r2SCAN run on Ca2HfO8Sc3 (Pmn21), (110)-oriented surface finished: surface formation energy = 1.16 J/m²
r2SCAN run on Cu3O4Sr (Cmmm), (121)-oriented surface finished: surface formation energy = 0.97 J/m²
r2SCAN run on KCu2Si2 (I4/mmm), (103) surface finished: surface formation energy = 0.40 J/m²
r2SCAN run on NaCu4Cd2Ga5 (P4/mbm), (201) surface finished: surface formation energy = 0.70 J/m²
r2SCAN run on Lu8N6Zr7 (R-3m), (0001)-oriented surface finished: surface formation energy = 1.55 J/m²
r2SCAN run on NbO9RbW2 (Cmm2), (110)-oriented surface, same facet, different termination (remark: may be polar) finished: surface formation energy = 1.68 J/m²
r2SCAN+D4 run on LaSbSe4 (P21/m), (001)-oriented surface finished: surface formation energy = 0.34 J/m²
r2SCAN run on BGe2Ir5 (I4/mcm), (001)-oriented surface finished: surface formation energy = 0.46 J/m²
r2SCAN run on Mg25Al2O28 (C2/m), (111) surface finished: surface formation energy = 1.43 J/m²
r2SCAN run on Rh3Y4 (I-43d), (110)-oriented surface (remark: perhaps lowered by a distortion) finished: surface formation energy = 1.23 J/m²
r2SCAN run on AsAuCa2 (P21/m), (012)-oriented surface finished: surface formation energy = 0.67 J/m²
r2SCAN+U+rVV10 run on BFHO4V (P-1), (10-1)-oriented surface (remark: perhaps lowered by a distortion) finished: surface formation energy = 0.23 J/m²